DFT results

We ran B2GP-PLYP-D3(BJ)//ωB97X-D3(BJ) on Cl atom loss from gaseous SiCl₃(NH₂) to form SiCl₂(NH₂) (remark: not checked against measurements) and found that its bond dissociation energy at 0 K is 4.68 eV.
When normal Al-O bond near the interface of a-Al₂O₃ on a-SiO₂ (0.6 Å into the amorphous Al2O3 from interface 1, total charge 0, reaction: Al-O + H2O → Al-OH + H-O) is calculated with r2SCAN+rVV10 + transition-state theory with a kT/h prefactor (remark: one path at one site in one model; the bonds that change differ from those named; an end point may not be fully relaxed; more than one step, with one saddle converged; not checked against measurements), the log10 of the zero-point-corrected forward rate per second (at 125 °C) is -1.1 and the log10 of the zero-point-corrected forward rate per second (at 400 °C) is 4.8.
When F⁻ attack on the germanium model cluster GeH(GeH₃)₂-GeH₃ with Ge–Ge bond rupture in aqueous solution (3 more waters included explicitly, 1 mol dm⁻³ etchant, proceeds directly with no adduct) is calculated with PBE0-D3(BJ)/SMD//B3LYP-D4 (remark: this method missed its lab check), the Gibbs energy of the reactant complex relative to the separated reactants (25 °C) is 33.7 kJ/mol, the Gibbs energy of the first transition state relative to the separated reactants (Ge-F forms and Ge-Ge breaks, 25 °C) is 151.1 kJ/mol, the Gibbs energy of the intermediate relative to the separated reactants (with the bond broken and a new group on the center, 25 °C) is 143.3 kJ/mol, the Gibbs energy of the second transition state relative to the separated reactants (Ge-O forms and H transfer, 25 °C) is 165.8 kJ/mol and the Gibbs energy of the product complex relative to the separated reactants (25 °C) is 91.2 kJ/mol.
When initially clean GaN(101̄0) with 6.1 adsorbed HF molecules per nm² (0.99 nm² surface cell) is calculated with r2SCAN+rVV10, the mean Bader charge before the modification (surface N bonded to 1 H of the added atoms) is -1.59 e, the mean Bader charge after the modification (surface N bonded to 1 H of the added atoms) is -1.51 e, the mean length of the intact back bonds to Ga before the modification (surface N bonded to 1 H of the added atoms) is 1.858 Å and the mean length of the intact back bonds to Ga after the modification (surface N bonded to 1 H of the added atoms) is 1.941 Å.
When the reaction Hf* + 4 F* + 3 SiH4(g) → Hf vacancy + HfH3F(g) + 3 SiH3F(g) at a top Hf atom (originally bonded to 6 F) on HfF₄(100) surface (1.52 nm² surface cell) is calculated with HSE06-D3(BJ)//r2SCAN+rVV10 (remark: r2SCAN+rVV10 missed its lab check on which materials etch), the overall reaction energy per atom removed is 6.62 eV.
When a rutile TiO₂/GeO₂ (110) superlattice (3 and 1 cation planes in turn, stress-free, space group Pmmm, the ideal rutile cell's axes a ≤ b, single domain at 0 K and fixed strain) is calculated with LDA (remark: the same calculation in r2SCAN+rVV10 missed its lab check; undoped rutile TiO2 comes out much too soft), the mean static permittivity is 113, the static permittivity normal to the layers is 47.1, the static permittivity along a is 68.0, the static permittivity along b is 68.0 and the static permittivity along c is 203.
When a pair of neutral B and W atoms in vacuum (zero of energy at infinitely separated atoms, lowest electronic state obtained) is calculated with scalar-relativistic Hartree-Fock (remark: not checked against measurements), the interaction energy (0.45 Å apart) is 795.8 eV, the interaction energy (0.5 Å apart) is 580.8 eV and the interaction energy (0.6 Å apart) is 327.5 eV.
When H atom transfer from adsorbed CHNH to the Si-terminated (112) surface of tetragonal WSi₂, leaving HCN* is calculated with optB88-vdW//rev-vdW-DF2 (remark: the same calculation in rev-vdW-DF2 missed its lab check), the activation barrier from the adsorbed reactant is 1.01 eV.